DFT results

crystal, symmetry, system, functional, remark, result
tetragonal NaSn5, No. 113, r²SCAN geometry, r2SCAN + spin-orbit coupling + Boltzmann transport with a constant mean free path, the same calculation in r2SCAN missed its lab check; so anisotropic that a polycrystal's value can lie far from the mean, apparent carrier density from the size of the mean Hall coefficient at 295 K 0.359 ×10²² cm⁻³; Hall mobility at 295 K per nm of mean free path 5.56 cm²/(V s)
hexagonal Pt2B, No. 194, r²SCAN geometry, LAK + Boltzmann transport with a constant mean free path, the same calculation in r2SCAN missed its lab check; the lattice has imaginary phonons at 295 K in one or more functionals, apparent carrier density from the size of the mean Hall coefficient at 295 K 5.06 ×10²² cm⁻³; Hall mobility at 295 K per nm of mean free path 1.39 cm²/(V s)
ZrNi2, Fd-3m, r2SCAN structure, HSE06 + Boltzmann transport with a constant mean free path, the same calculation in r2SCAN missed its lab check; the lattice has imaginary phonons at 295 K in one or more functionals; the mean Hall coefficient's sign depends on the scattering that is assumed, apparent carrier density from the size of the mean Hall coefficient at 295 K 7.50 ×10²² cm⁻³; Hall mobility at 295 K per nm of mean free path 0.625 cm²/(V s)
orthorhombic BaNi2P4, No. 71, "crystal structure from r²SCAN, cell edges a, b, c in order of increasing length", r2SCAN + spin-orbit coupling + Boltzmann transport with a constant mean free path, the same calculation in r2SCAN missed its lab check, apparent carrier density from the size of the mean Hall coefficient at 295 K 1.42 ×10²² cm⁻³; Hall mobility at 295 K per nm of mean free path 1.92 cm²/(V s)
CaHgSn, P63mc, r2SCAN structure, PBEsol + Boltzmann transport with a constant mean free path, the same calculation in r2SCAN missed its lab check; so anisotropic that a polycrystal's value can lie far from the mean, apparent carrier density from the size of the mean Hall coefficient at 295 K 0.168 ×10²² cm⁻³; Hall mobility at 295 K per nm of mean free path 6.21 cm²/(V s)
hexagonal LaPdSb, No. 194, r²SCAN geometry, r2SCAN + spin-orbit coupling + Boltzmann transport with a constant mean free path, "the same calculation in r2SCAN missed its lab check; without dispersion, so weakly bound layers or chains may lie too far apart; so anisotropic that a polycrystal's value can lie far from the mean", apparent carrier density from the size of the mean Hall coefficient at 295 K 0.381 ×10²² cm⁻³; Hall mobility at 295 K per nm of mean free path 1.10 cm²/(V s)
tetragonal Ca5Ag3, No. 140, r²SCAN geometry, r2SCAN + spin-orbit coupling + Boltzmann transport with a constant mean free path, the same calculation in r2SCAN missed its lab check, apparent carrier density from the size of the mean Hall coefficient at 295 K 1.19 ×10²² cm⁻³; Hall mobility at 295 K per nm of mean free path 2.44 cm²/(V s)
hexagonal ZrReSi, No. 189, r²SCAN geometry, r2SCAN + spin-orbit coupling + Boltzmann transport with a constant mean free path, the same calculation in r2SCAN missed its lab check; so anisotropic that a polycrystal's value can lie far from the mean, apparent carrier density from the size of the mean Hall coefficient at 295 K 0.419 ×10²² cm⁻³; Hall mobility at 295 K per nm of mean free path 4.03 cm²/(V s)
monoclinic hafnium tritelluride, No. 11, "after r2SCAN structural relaxation, unit cell with b < a < c", PBEsol + Boltzmann transport with a constant mean free path, "the same calculation in r2SCAN missed its lab check; without dispersion, so weakly bound layers or chains may lie too far apart; so anisotropic that a polycrystal's value can lie far from the mean; numerically unsure, as it hardly conducts in one direction", apparent carrier density from the size of the mean Hall coefficient at 295 K 0.598 ×10²² cm⁻³
hexagonal LuPtP, No. 187, r²SCAN geometry, r2SCAN + spin-orbit coupling + Boltzmann transport with a constant mean free path, the same calculation in r2SCAN missed its lab check; the lattice has imaginary phonons at 295 K in one or more functionals, apparent carrier density from the size of the mean Hall coefficient at 295 K 2.18 ×10²² cm⁻³; Hall mobility at 295 K per nm of mean free path 1.78 cm²/(V s)
orthorhombic TaRhP, No. 62, "after r2SCAN structural relaxation, unit cell with b < a < c", HSE06 + Boltzmann transport with a constant mean free path, the same calculation in r2SCAN missed its lab check, apparent carrier density from the size of the mean Hall coefficient at 295 K 1.76 ×10²² cm⁻³; Hall mobility at 295 K per nm of mean free path 2.14 cm²/(V s)
HfCuSi, Pnma, "r2SCAN structure, axes b < a < c", PBEsol + Boltzmann transport with a constant mean free path, the same calculation in r2SCAN missed its lab check, apparent carrier density from the size of the mean Hall coefficient at 295 K 2.34 ×10²² cm⁻³; Hall mobility at 295 K per nm of mean free path 1.45 cm²/(V s)
cubic potassium hexaboride, No. 221, r²SCAN geometry, LAK + Boltzmann transport with a constant mean free path, the same calculation in r2SCAN missed its lab check, apparent carrier density from the size of the mean Hall coefficient at 295 K 1.83 ×10²² cm⁻³; Hall mobility at 295 K per nm of mean free path 1.94 cm²/(V s)
cubic Al2Y, No. 227, r²SCAN geometry, LAK + Boltzmann transport with a constant mean free path, the same calculation in r2SCAN missed its lab check, apparent carrier density from the size of the mean Hall coefficient at 295 K 2.06 ×10²² cm⁻³; Hall mobility at 295 K per nm of mean free path 1.67 cm²/(V s)
orthorhombic TaPtTe5, No. 63, "crystal structure from r²SCAN, cell edges a, b, c in order of increasing length", LAK + Boltzmann transport with a constant mean free path, "the same calculation in r2SCAN missed its lab check; without dispersion, so weakly bound layers or chains may lie too far apart; so anisotropic that a polycrystal's value can lie far from the mean; numerically unsure, as it hardly conducts in one direction", apparent carrier density from the size of the mean Hall coefficient at 295 K 0.260 ×10²² cm⁻³
hexagonal YRhIn, No. 189, r²SCAN geometry, HSE06 + Boltzmann transport with a constant mean free path, the same calculation in r2SCAN missed its lab check; so anisotropic that a polycrystal's value can lie far from the mean, apparent carrier density from the size of the mean Hall coefficient at 295 K 3.62 ×10²² cm⁻³; Hall mobility at 295 K per nm of mean free path 0.914 cm²/(V s)
orthorhombic ruthenium diboride, No. 59, "DFT-r2SCAN optimised structure, a_0 < c_0 < b_0", HSE06 + Boltzmann transport with a constant mean free path, the same calculation in r2SCAN missed its lab check, apparent carrier density from the size of the mean Hall coefficient at 295 K 4.05 ×10²² cm⁻³; Hall mobility at 295 K per nm of mean free path 0.677 cm²/(V s)
rhombohedral B13C2, No. 166, r²SCAN geometry, PBEsol + Boltzmann transport with a constant mean free path, the same calculation in r2SCAN missed its lab check, apparent carrier density from the size of the mean Hall coefficient at 295 K 5.15 ×10²² cm⁻³; Hall mobility at 295 K per nm of mean free path 0.645 cm²/(V s)
ThSi2-type yttrium disilicide, -, r²SCAN geometry, LAK + Boltzmann transport with a constant mean free path, the same calculation in r2SCAN missed its lab check, apparent carrier density from the size of the mean Hall coefficient at 295 K 5.68 ×10²² cm⁻³; Hall mobility at 295 K per nm of mean free path 0.874 cm²/(V s)
orthorhombic NaAuSn, No. 62, "after r2SCAN structural relaxation, unit cell with b < a < c", r2SCAN + Boltzmann transport with a constant mean free path, "this method missed its lab check; the bands' parts of the mean Hall coefficient nearly cancel, so unequal scattering could change even its sign", apparent carrier density from the size of the mean Hall coefficient at 295 K 2.71 ×10²² cm⁻³; Hall mobility at 295 K per nm of mean free path 0.918 cm²/(V s)
trigonal LaAlSi2, No. 164, r²SCAN geometry, LAK + Boltzmann transport with a constant mean free path, the same calculation in r2SCAN missed its lab check; so anisotropic that a polycrystal's value can lie far from the mean, apparent carrier density from the size of the mean Hall coefficient at 295 K 0.458 ×10²² cm⁻³; Hall mobility at 295 K per nm of mean free path 5.46 cm²/(V s)
tetragonal LaRhGe3, No. 107, r²SCAN geometry, LAK + Boltzmann transport with a constant mean free path, the same calculation in r2SCAN missed its lab check, apparent carrier density from the size of the mean Hall coefficient at 295 K 4.28 ×10²² cm⁻³; Hall mobility at 295 K per nm of mean free path 0.753 cm²/(V s)
Li8Pb3, R-3m, r2SCAN structure, r2SCAN + spin-orbit coupling + Boltzmann transport with a constant mean free path, the same calculation in r2SCAN missed its lab check; so anisotropic that a polycrystal's value can lie far from the mean, apparent carrier density from the size of the mean Hall coefficient at 295 K 5.89 ×10²² cm⁻³; Hall mobility at 295 K per nm of mean free path 0.420 cm²/(V s)
hexagonal Os2B3, No. 194, r²SCAN geometry, LAK + Boltzmann transport with a constant mean free path, the same calculation in r2SCAN missed its lab check, apparent carrier density from the size of the mean Hall coefficient at 295 K 1.98 ×10²² cm⁻³; Hall mobility at 295 K per nm of mean free path 1.97 cm²/(V s)